{"formula": "diamond cubic silicon", "case": "substitutional niobium atom", "xc": "hybrid DFT (HSE06)", "niobium displacement from the lattice site in the 0 charge state [angstrom]": 0.27}